DFT results

formula; method; first reactant's reacting Zr–N bond length [Å]; Zr–N Mayer bond order in the first reactant (reacting bond); Hirshfeld stockholder charge of the first reactant's zirconium atom [e]; separation between the Si and Cl atoms of the second reactant's reacting bond [Å]; Mayer's bond order for the reacting silicon-chlorine bond in the second-listed reactant; charge on the silicon centre in the second reactant by Hirshfeld partitioning [e]
gas-phase ligand metathesis Zr(N(CH3)2)4 + SiH2Cl2 ⟶ Zr(N(CH3)2)3Cl + SiH2ClN(CH3)2; ωB97X-D3(BJ); 2.05; 0.90; 0.67; 2.04; 1.18; 0.35